Relaxed structures from a DFT study of Ru substituting for Co at the coincidence interface of B20 CoSi(001) with Ti-terminated TiN(111)

They can include metastable forms and reference structures, such as a clean host or a free molecule. Learned potentials proposed many of the starting structures, and made any amorphous part.

A periodic cell (Co71N45RuSi72Ti60), relaxed in r2SCAN with the first 54 atoms held:
249
Lattice="8.7644 0 0 -4.3822 13.1466 0 -0.7296 0.1152 23.0593" pbc="T T T"
N 1.45 0.997 18.618
N 7.294 0.954 18.637
N 2.917 3.534 18.581
N 0.014 3.611 18.566
N 5.823 3.569 18.634
N -1.472 6.168 18.585
N 1.44 6.208 18.599
N 4.365 6.162 18.616
N 4.38 0.949 18.683
N -2.945 8.817 18.679
N -0.006 8.824 18.674
N 2.901 8.774 18.662
N -1.475 11.44 18.699
N -4.361 11.509 18.673
N 1.457 11.472 18.734
Ti 2.895 5.268 19.647
Ti -1.435 2.768 19.661
Ti -1.472 7.897 19.737
Ti 2.973 10.552 19.706
Ti 0.004 0.122 19.779
Ti 2.877 0.099 19.753
Ti 4.371 2.693 19.843
Ti 1.453 2.789 19.82
Ti 5.835 5.296 19.815
Ti -0.015 5.352 19.8
Ti 4.337 7.865 19.83
Ti -2.953 10.542 19.849
Ti 1.444 7.903 19.906
Ti -0.01 10.596 19.942
Ti 1.472 13.241 19.915
Co -0.924 4.048 21.729
Co 3.558 4.154 21.725
Si 2.731 1.835 21.796
Si -1.687 6.347 21.818
Si 2.69 6.474 21.803
Si 6.923 1.785 21.872
Co -0.784 8.612 21.863
Co 3.519 8.699 21.856
Co -0.718 12.825 21.891
Co 3.406 12.785 21.879
Si -1.666 10.73 22
Si 2.469 10.727 22.034
Si 1.313 4.169 22.196
Si -3.056 12.839 22.184
Si 5.69 4.057 22.405
Si -3.041 8.518 22.393
Co 0.435 1.923 22.494
Co 0.453 6.366 22.608
Co 4.849 6.366 22.59
Si 1.326 8.508 22.609
Co 4.795 1.92 22.721
Co -3.926 10.729 22.677
Si 1.307 12.811 22.71
Co 0.402 10.696 22.89
Co -1.035 5.253 0.845
Co 3.33 5.26 0.804
Co 3.306 0.837 0.854
Co 7.757 0.878 0.944
Si -0.134 3.102 0.878
Si 4.185 3.124 0.888
Si -0.161 7.496 0.947
Si 4.245 7.516 0.932
Co -1.065 9.614 0.974
Co 3.347 9.65 1.015
Si 4.25 11.869 1.022
Si -0.199 11.885 1.052
Si 1.205 0.915 1.696
Si 1.209 5.286 1.67
Si 5.583 5.294 1.667
Si 5.568 0.924 1.779
Co 2.075 3.045 1.76
Co 6.476 3.056 1.78
Co -2.305 7.439 1.805
Co 2.089 7.434 1.81
Si -3.182 9.685 1.772
Si 1.199 9.669 1.863
Co -2.313 11.825 1.873
Co 2.086 11.83 1.906
Co -0.117 3.979 3.036
Co 4.258 3.982 3.029
Si 3.371 1.743 3.119
Si 7.775 1.75 3.141
Si -0.992 6.109 3.097
Si 3.396 6.113 3.091
Co -0.132 8.344 3.112
Co 4.264 8.358 3.104
Co -0.132 12.76 3.141
Co 4.269 12.763 3.135
Si -1.005 10.503 3.194
Si 3.4 10.514 3.209
Si 2.014 3.929 3.898
Si 6.401 3.931 3.906
Co 1.149 1.787 3.998
Co 5.521 1.787 4
Co 1.143 6.169 3.965
Co 5.526 6.167 3.963
Si -2.36 8.311 3.958
Si 2.026 8.308 3.967
Si -2.376 12.698 3.992
Si 2.013 12.7 4.009
Co -3.235 10.556 4.053
Co 1.138 10.556 4.06
Co 3.332 5.25 5.227
Co -1.045 5.252 5.238
Co 3.324 0.869 5.292
Co 7.719 0.877 5.296
Si -0.181 3.11 5.296
Si 4.197 3.105 5.281
Si -0.175 7.491 5.329
Si 4.218 7.499 5.318
Co -1.056 9.635 5.324
Co 3.334 9.638 5.324
Si -0.187 11.871 5.385
Si 4.205 11.878 5.387
Co 2.057 3.049 6.149
Si 1.187 5.303 6.092
Si 5.588 5.292 6.082
Si 1.177 0.919 6.169
Si 5.578 0.911 6.161
Co 6.455 3.047 6.154
Co -2.316 7.448 6.182
Co 2.058 7.459 6.174
Si -3.185 9.691 6.194
Si 1.193 9.69 6.192
Co 2.067 11.822 6.25
Co -2.328 11.821 6.263
Co -0.128 3.989 7.41
Co 4.273 3.975 7.386
Si 3.387 6.136 7.425
Si 3.364 1.733 7.508
Si -1 6.121 7.516
Co -0.125 8.363 7.48
Co 4.271 8.371 7.479
Co -0.114 12.743 7.507
Co 4.26 12.768 7.521
Si 7.771 1.759 7.593
Si -1.008 10.503 7.619
Si 3.393 10.52 7.626
Si 1.98 3.923 8.24
Si 6.435 3.94 8.275
Co 1.118 6.192 8.314
Co 5.531 6.156 8.279
Si 2.021 8.303 8.34
Co 1.112 1.827 8.436
Co 5.544 1.796 8.358
Si -2.342 8.284 8.356
Co 1.139 10.528 8.437
Si -2.415 12.669 8.409
Si 2.017 12.667 8.409
Co -3.257 10.537 8.496
Co 3.309 5.232 9.46
Co 3.301 0.848 9.611
Si 4.207 3.124 9.644
Co -1.019 5.195 9.677
Si 4.233 7.412 9.744
Co 3.362 9.542 9.748
Co -1.014 9.542 9.752
Ru 7.697 0.836 9.938
Si -0.184 11.85 9.926
Si -0.135 7.398 9.95
Si -0.138 3.131 10.231
Si 5.369 5.206 10.325
Si 4.222 11.687 10.25
Si 1.25 5.204 10.352
Si 5.352 1.002 10.509
Co 2.194 3.107 10.469
Co 6.284 3.162 10.498
Co -2.336 7.219 10.502
Co 2.121 7.312 10.494
Si 1.209 9.546 10.536
Si 1.299 0.943 10.581
Si -3.159 9.432 10.554
Co -2.284 11.743 10.635
Co 1.923 11.785 10.64
Ti 2.911 5.331 12.418
Ti 2.928 0.088 12.509
Ti 4.392 2.695 12.458
Ti -0.032 5.378 12.504
Ti 4.368 8.018 12.456
Ti -1.504 8.057 12.527
Ti -0.007 10.63 12.541
Ti 1.422 2.688 12.613
Ti 7.308 2.673 12.595
Ti 1.448 8.025 12.628
Ti 2.909 10.572 12.563
Ti -4.371 13.146 12.553
Ti 5.896 5.369 12.652
Ti -2.945 10.66 12.703
Ti 1.509 13.157 12.681
N 4.382 4.459 13.634
N -0.01 1.785 13.739
N 2.929 1.828 13.678
N 5.838 1.823 13.723
N -1.441 4.426 13.693
N 1.45 4.488 13.664
N -0.026 7.107 13.681
N 2.919 7.098 13.681
N 5.828 7.15 13.699
N -1.473 9.761 13.737
N -0.005 12.361 13.72
N 4.363 9.715 13.76
N 1.453 9.758 13.775
N 2.944 12.313 13.787
N -2.911 12.391 13.778
Ti 1.467 0.957 14.942
Ti 4.373 0.961 14.943
Ti -0.017 3.601 14.929
Ti 2.937 3.598 14.86
Ti 5.83 3.568 14.895
Ti -1.468 6.213 14.902
Ti 1.46 6.207 14.869
Ti 4.358 6.208 14.872
Ti -2.932 8.841 14.943
Ti 2.918 8.834 14.942
Ti -0.021 8.852 14.939
Ti 7.316 0.945 14.959
Ti -1.436 11.484 14.958
Ti 1.444 11.456 14.959
Ti 4.361 11.48 14.998
N 2.917 5.338 16.127
N 5.829 5.341 16.145
N -0.007 5.35 16.147
N 1.468 2.714 16.155
N 4.374 2.705 16.151
N 7.291 2.707 16.16
N -1.474 7.963 16.182
N 1.445 7.969 16.185
N 4.371 7.959 16.174
N -2.92 10.588 16.219
N -0.009 10.587 16.225
N 2.912 10.577 16.215
N -4.384 13.221 16.203
N -1.452 13.216 16.2
N 1.446 13.212 16.211
Ti 0.009 1.825 17.405
Ti 2.917 1.832 17.418
Ti 5.826 1.816 17.421
Ti 1.443 4.445 17.355
Ti 4.393 4.443 17.399
Ti -1.481 4.471 17.404
Ti -0.002 7.085 17.415
Ti 2.905 7.091 17.417
Ti 5.818 7.079 17.424
Ti -2.93 12.327 17.429
Ti -1.466 9.724 17.484
Ti 1.438 9.719 17.483
Ti 4.375 9.707 17.469
Ti 0.006 12.331 17.506
Ti 2.906 12.357 17.473

A periodic cell (Co71N45RuSi72Ti60), relaxed in r2SCAN with the first 54 atoms held:
249
Lattice="8.7644 0 0 -4.3822 13.1466 0 -0.7296 0.1152 23.0593" pbc="T T T"
N 1.45 0.997 18.618
N 7.294 0.954 18.637
N 2.917 3.534 18.581
N 0.014 3.611 18.566
N 5.823 3.569 18.634
N -1.472 6.168 18.585
N 1.44 6.208 18.599
N 4.365 6.162 18.616
N 4.38 0.949 18.683
N -2.945 8.817 18.679
N -0.006 8.824 18.674
N 2.901 8.774 18.662
N -1.475 11.44 18.699
N -4.361 11.509 18.673
N 1.457 11.472 18.734
Ti 2.895 5.268 19.647
Ti -1.435 2.768 19.661
Ti -1.472 7.897 19.737
Ti 2.973 10.552 19.706
Ti 0.004 0.122 19.779
Ti 2.877 0.099 19.753
Ti 4.371 2.693 19.843
Ti 1.453 2.789 19.82
Ti 5.835 5.296 19.815
Ti -0.015 5.352 19.8
Ti 4.337 7.865 19.83
Ti -2.953 10.542 19.849
Ti 1.444 7.903 19.906
Ti -0.01 10.596 19.942
Ti 1.472 13.241 19.915
Co -0.924 4.048 21.729
Co 3.558 4.154 21.725
Si 2.731 1.835 21.796
Si -1.687 6.347 21.818
Si 2.69 6.474 21.803
Si 6.923 1.785 21.872
Co -0.784 8.612 21.863
Co 3.519 8.699 21.856
Co -0.718 12.825 21.891
Co 3.406 12.785 21.879
Si -1.666 10.73 22
Si 2.469 10.727 22.034
Si 1.313 4.169 22.196
Si -3.056 12.839 22.184
Si 5.69 4.057 22.405
Si -3.041 8.518 22.393
Co 0.435 1.923 22.494
Co 0.453 6.366 22.608
Co 4.849 6.366 22.59
Si 1.326 8.508 22.609
Co 4.795 1.92 22.721
Co -3.926 10.729 22.677
Si 1.307 12.811 22.71
Co 0.402 10.696 22.89
Co -1.033 5.255 0.845
Co 3.331 5.262 0.804
Co 3.308 0.839 0.853
Co 7.76 0.88 0.943
Si -0.131 3.105 0.877
Si 4.188 3.127 0.887
Si -0.16 7.498 0.948
Si 4.247 7.518 0.932
Co -1.063 9.615 0.974
Co 3.349 9.651 1.015
Si 4.252 11.87 1.022
Si -0.196 11.887 1.052
Si 1.208 0.918 1.695
Si 1.211 5.29 1.671
Si 5.585 5.298 1.667
Si 5.572 0.928 1.778
Co 2.078 3.05 1.76
Co 6.479 3.06 1.779
Co -2.303 7.442 1.807
Co 2.091 7.438 1.811
Si -3.18 9.687 1.772
Si 1.202 9.672 1.864
Co -2.31 11.828 1.872
Co 2.089 11.833 1.905
Co -0.113 3.985 3.036
Co 4.262 3.988 3.028
Si 3.377 1.748 3.115
Si 7.78 1.755 3.138
Si -0.989 6.114 3.099
Si 3.399 6.118 3.092
Co -0.129 8.348 3.114
Co 4.267 8.362 3.105
Co -0.126 12.765 3.139
Co 4.274 12.767 3.133
Si -1 10.508 3.194
Si 3.404 10.519 3.208
Si 2.018 3.935 3.897
Si 6.407 3.938 3.905
Co 1.154 1.794 3.995
Co 5.527 1.794 3.995
Co 1.146 6.175 3.969
Co 5.529 6.172 3.964
Si -2.357 8.317 3.96
Si 2.029 8.313 3.969
Si -2.37 12.704 3.99
Si 2.02 12.706 4.006
Co -3.23 10.561 4.052
Co 1.144 10.563 4.059
Co -1.039 5.257 5.242
Co 3.333 5.255 5.228
Co 3.331 0.88 5.286
Co 7.731 0.883 5.292
Si -0.173 3.115 5.297
Si 4.204 3.114 5.277
Si -0.172 7.499 5.332
Si 4.218 7.503 5.319
Co -1.051 9.647 5.325
Co 3.339 9.644 5.324
Si -0.176 11.883 5.382
Si 4.216 11.886 5.386
Si 5.587 0.921 6.149
Co 2.063 3.056 6.149
Si 1.189 5.309 6.097
Si 5.593 5.296 6.08
Si 1.187 0.925 6.167
Co 6.464 3.052 6.151
Co -2.312 7.452 6.182
Co 2.057 7.466 6.182
Si -3.176 9.702 6.197
Si 1.2 9.706 6.194
Co 2.076 11.838 6.249
Co -2.315 11.836 6.257
Co -0.121 3.989 7.418
Co 4.276 3.983 7.382
Si 3.386 6.141 7.429
Si 3.379 1.747 7.507
Si -0.989 6.131 7.524
Co -0.109 8.379 7.478
Co 4.276 8.373 7.474
Co -0.095 12.768 7.502
Co 4.266 12.772 7.524
Si 7.78 1.754 7.592
Si -0.983 10.536 7.606
Si 3.396 10.528 7.606
Si 1.99 3.927 8.239
Co 5.568 1.794 8.347
Si 6.441 3.942 8.267
Co 5.534 6.149 8.276
Co 1.121 6.198 8.331
Co 1.116 1.833 8.434
Si -2.355 8.264 8.351
Si 2.013 8.307 8.352
Co 1.16 10.577 8.44
Si -2.386 12.704 8.398
Si 2.056 12.718 8.412
Co -3.26 10.579 8.483
Co 3.319 5.223 9.462
Co 3.333 0.879 9.628
Si 4.224 3.114 9.64
Co -1.006 5.192 9.672
Si 4.239 7.405 9.741
Co 3.366 9.556 9.703
Ru -1.022 9.566 9.848
Co 7.73 0.874 9.853
Si -0.158 11.918 9.961
Si -0.106 7.353 10.073
Si 4.217 11.78 10.136
Si -0.14 3.089 10.163
Si 5.38 5.186 10.323
Si 1.258 5.181 10.358
Si 5.461 1.008 10.485
Co 2.2 3.098 10.466
Co 6.325 3.147 10.478
Co -2.366 7.189 10.533
Co 2.156 7.292 10.509
Si 1.261 0.955 10.555
Si -3.269 9.45 10.564
Si 1.304 9.587 10.559
Co -2.328 11.838 10.643
Co 2.002 11.9 10.63
Ti 4.391 2.688 12.44
Ti 2.906 5.324 12.425
Ti 2.911 0.091 12.514
Ti -0.035 5.397 12.503
Ti -1.504 8.044 12.549
Ti 4.361 8.012 12.474
Ti 0.01 10.62 12.548
Ti -4.389 13.139 12.534
Ti 1.416 2.679 12.602
Ti 7.308 2.657 12.58
Ti 1.45 8.022 12.631
Ti 2.919 10.569 12.564
Ti 5.894 5.37 12.655
Ti -2.923 10.651 12.693
Ti 1.49 13.157 12.694
N 4.38 4.452 13.633
N -0.014 1.782 13.738
N 2.923 1.831 13.674
N 5.835 1.823 13.723
N -1.443 4.418 13.683
N 1.446 4.483 13.662
N -0.025 7.107 13.698
N 2.914 7.094 13.69
N 5.821 7.145 13.71
N -1.465 9.758 13.743
N -0.014 12.355 13.726
N 4.37 9.717 13.763
N 1.459 9.755 13.787
N 2.934 12.309 13.788
N -2.919 12.387 13.77
Ti 1.457 0.953 14.932
Ti 4.366 0.961 14.941
Ti -0.019 3.599 14.922
Ti 2.933 3.594 14.855
Ti 5.827 3.561 14.888
Ti -1.471 6.209 14.908
Ti 1.458 6.203 14.873
Ti 4.358 6.205 14.877
Ti -2.934 8.841 14.947
Ti -0.02 8.848 14.945
Ti 2.919 8.835 14.945
Ti 7.313 0.941 14.955
Ti -1.443 11.483 14.963
Ti 1.443 11.453 14.965
Ti 4.365 11.478 14.986
N 4.373 2.704 16.149
N -0.008 5.345 16.148
N 2.915 5.334 16.129
N 5.827 5.336 16.147
N 1.466 2.711 16.152
N 7.29 2.704 16.156
N -1.474 7.961 16.184
N 1.446 7.967 16.187
N 4.371 7.957 16.178
N -2.922 10.588 16.22
N -0.01 10.587 16.227
N 2.912 10.578 16.215
N -4.386 13.22 16.201
N -1.455 13.216 16.198
N 1.443 13.213 16.212
Ti 0.008 1.826 17.405
Ti 2.916 1.83 17.416
Ti 5.826 1.816 17.421
Ti 1.443 4.443 17.356
Ti 4.392 4.442 17.399
Ti -1.482 4.469 17.403
Ti -0.002 7.083 17.418
Ti 2.906 7.09 17.419
Ti 5.818 7.078 17.427
Ti -2.931 12.327 17.43
Ti -1.466 9.725 17.486
Ti 1.437 9.719 17.486
Ti 4.376 9.709 17.469
Ti 0.006 12.33 17.506
Ti 2.907 12.357 17.473

A periodic cell (Co71N45RuSi72Ti60), relaxed in r2SCAN with the first 54 atoms held:
249
Lattice="8.7644 0 0 -4.3822 13.1466 0 -0.7296 0.1152 23.0593" pbc="T T T"
N 1.45 0.997 18.618
N 7.294 0.954 18.637
N 2.917 3.534 18.581
N 0.014 3.611 18.566
N 5.823 3.569 18.634
N -1.472 6.168 18.585
N 1.44 6.208 18.599
N 4.365 6.162 18.616
N 4.38 0.949 18.683
N -2.945 8.817 18.679
N -0.006 8.824 18.674
N 2.901 8.774 18.662
N -1.475 11.44 18.699
N -4.361 11.509 18.673
N 1.457 11.472 18.734
Ti 2.895 5.268 19.647
Ti -1.435 2.768 19.661
Ti -1.472 7.897 19.737
Ti 2.973 10.552 19.706
Ti 0.004 0.122 19.779
Ti 2.877 0.099 19.753
Ti 4.371 2.693 19.843
Ti 1.453 2.789 19.82
Ti 5.835 5.296 19.815
Ti -0.015 5.352 19.8
Ti 4.337 7.865 19.83
Ti -2.953 10.542 19.849
Ti 1.444 7.903 19.906
Ti -0.01 10.596 19.942
Ti 1.472 13.241 19.915
Co -0.924 4.048 21.729
Co 3.558 4.154 21.725
Si 2.731 1.835 21.796
Si -1.687 6.347 21.818
Si 2.69 6.474 21.803
Si 6.923 1.785 21.872
Co -0.784 8.612 21.863
Co 3.519 8.699 21.856
Co -0.718 12.825 21.891
Co 3.406 12.785 21.879
Si -1.666 10.73 22
Si 2.469 10.727 22.034
Si 1.313 4.169 22.196
Si -3.056 12.839 22.184
Si 5.69 4.057 22.405
Si -3.041 8.518 22.393
Co 0.435 1.923 22.494
Co 0.453 6.366 22.608
Co 4.849 6.366 22.59
Si 1.326 8.508 22.609
Co 4.795 1.92 22.721
Co -3.926 10.729 22.677
Si 1.307 12.811 22.71
Co 0.402 10.696 22.89
Co -1.039 5.253 0.846
Co 3.326 5.259 0.805
Co 3.303 0.837 0.853
Co 7.754 0.878 0.944
Si -0.138 3.102 0.878
Si 4.182 3.124 0.887
Si -0.165 7.494 0.948
Si 4.241 7.514 0.933
Co -1.068 9.612 0.974
Co 3.344 9.648 1.015
Si 4.246 11.867 1.021
Si -0.202 11.884 1.051
Si 1.201 0.914 1.695
Si 1.204 5.285 1.672
Si 5.578 5.293 1.668
Si 5.564 0.924 1.778
Co 2.07 3.046 1.76
Co 6.471 3.057 1.781
Co -2.31 7.437 1.806
Co 2.084 7.433 1.811
Si -3.186 9.682 1.772
Si 1.195 9.666 1.863
Co -2.317 11.824 1.87
Co 2.083 11.828 1.904
Co -0.125 3.979 3.038
Co 4.25 3.982 3.029
Si 3.365 1.742 3.116
Si 7.769 1.749 3.139
Si -1 6.108 3.101
Si 3.388 6.112 3.095
Co -0.139 8.342 3.113
Co 4.257 8.355 3.106
Co -0.137 12.759 3.138
Co 4.263 12.761 3.132
Si -1.011 10.501 3.193
Si 3.394 10.511 3.208
Si 2.005 3.928 3.899
Si 6.392 3.931 3.907
Co 1.141 1.787 3.998
Co 5.514 1.786 3.997
Co 1.135 6.168 3.97
Co 5.517 6.165 3.967
Si -2.369 8.307 3.96
Si 2.017 8.305 3.969
Co -3.24 10.553 4.05
Si -2.382 12.696 3.988
Si 2.008 12.697 4.005
Co 1.132 10.554 4.057
Co 3.317 5.247 5.231
Co -1.057 5.251 5.245
Co 3.315 0.868 5.286
Co 7.714 0.873 5.293
Si -0.193 3.106 5.298
Si 4.185 3.104 5.278
Si -0.186 7.491 5.334
Si 4.205 7.494 5.321
Co -1.064 9.634 5.323
Co 3.325 9.636 5.324
Si -0.193 11.869 5.379
Si 4.2 11.875 5.383
Si 5.569 0.904 6.148
Si 1.173 5.301 6.1
Si 5.577 5.29 6.09
Si 1.167 0.912 6.166
Co 2.042 3.045 6.154
Co 6.443 3.038 6.151
Co -2.329 7.448 6.188
Co 2.043 7.458 6.181
Si -3.194 9.689 6.192
Si 1.182 9.692 6.193
Co 2.061 11.822 6.246
Co -2.332 11.82 6.252
Co -0.139 3.98 7.414
Co 4.251 3.971 7.383
Si 3.366 6.132 7.431
Si 3.353 1.725 7.502
Si -1.014 6.129 7.518
Co -0.139 8.37 7.487
Co 4.258 8.368 7.478
Co -0.116 12.742 7.498
Co 4.243 12.758 7.522
Si 7.76 1.741 7.599
Si -1.014 10.509 7.616
Si 3.378 10.518 7.613
Co 5.542 1.76 8.344
Si 1.958 3.905 8.253
Si 6.39 3.902 8.27
Co 1.102 6.188 8.329
Co 5.503 6.156 8.297
Si 2.003 8.307 8.344
Co 1.094 1.807 8.44
Si -2.357 8.297 8.362
Co 1.133 10.551 8.439
Si -2.415 12.673 8.39
Si 2.038 12.694 8.409
Co -3.269 10.55 8.48
Co 3.288 5.214 9.456
Co 3.301 0.833 9.608
Si 4.199 3.092 9.624
Si 4.203 7.427 9.742
Co 3.336 9.568 9.733
Ru -1.058 5.185 9.78
Co -1.028 9.575 9.764
Co 7.715 0.835 9.868
Si -0.186 11.849 9.933
Si -0.14 7.463 9.97
Si -0.131 3.015 10.248
Si 4.204 11.757 10.154
Si 1.276 5.172 10.395
Si 5.291 5.19 10.367
Si 5.403 0.936 10.469
Co 2.206 3.061 10.473
Co 6.252 3.06 10.518
Co -2.406 7.286 10.512
Co 2.111 7.319 10.494
Si -3.205 9.478 10.544
Si 1.21 9.586 10.54
Si 1.261 0.917 10.558
Co -2.314 11.764 10.626
Co 1.964 11.869 10.619
Ti 4.402 2.692 12.439
Ti 2.93 5.327 12.417
Ti 2.92 0.094 12.505
Ti 0 5.378 12.543
Ti 4.371 8.028 12.464
Ti -1.497 8.058 12.525
Ti -0.004 10.637 12.547
Ti -4.387 13.141 12.543
Ti 1.423 2.679 12.608
Ti 7.319 2.683 12.6
Ti 5.916 5.375 12.645
Ti 1.456 8.032 12.623
Ti 2.911 10.578 12.558
Ti -2.937 10.661 12.707
Ti 1.499 13.172 12.697
N 4.393 4.455 13.634
N -0.009 1.783 13.746
N 2.933 1.83 13.676
N 5.839 1.828 13.727
N -1.428 4.426 13.698
N 1.466 4.48 13.677
N -0.016 7.109 13.686
N 2.926 7.099 13.68
N 5.834 7.151 13.699
N -1.47 9.762 13.736
N -0.009 12.365 13.722
N 4.366 9.72 13.76
N 1.457 9.763 13.776
N 2.935 12.313 13.789
N -2.917 12.392 13.773
Ti 1.463 0.952 14.937
Ti 4.371 0.961 14.945
Ti -0.012 3.595 14.937
Ti 2.94 3.596 14.859
Ti 5.835 3.57 14.893
Ti -1.463 6.214 14.906
Ti 1.472 6.21 14.875
Ti 4.366 6.208 14.87
Ti -2.928 8.841 14.942
Ti 2.922 8.837 14.941
Ti -0.02 8.852 14.936
Ti 7.316 0.944 14.961
Ti -1.439 11.485 14.961
Ti 1.444 11.457 14.964
Ti 4.362 11.481 14.992
N -0.003 5.35 16.149
N 2.923 5.338 16.128
N 5.832 5.342 16.146
N 1.472 2.713 16.155
N 4.377 2.705 16.151
N 7.293 2.707 16.162
N -1.471 7.965 16.182
N 1.448 7.97 16.185
N 4.373 7.96 16.174
N -2.921 10.589 16.22
N -0.009 10.588 16.225
N 2.912 10.578 16.215
N -4.383 13.221 16.203
N -1.452 13.216 16.2
N 1.446 13.214 16.213
Ti 0.01 1.826 17.407
Ti 2.917 1.831 17.418
Ti 5.827 1.817 17.422
Ti 1.445 4.446 17.357
Ti 4.394 4.444 17.398
Ti -1.48 4.471 17.405
Ti -0.001 7.085 17.417
Ti 2.908 7.091 17.418
Ti 5.819 7.079 17.424
Ti -2.93 12.327 17.43
Ti -1.465 9.724 17.484
Ti 1.438 9.718 17.483
Ti 4.376 9.709 17.469
Ti 0.007 12.331 17.506
Ti 2.906 12.357 17.473
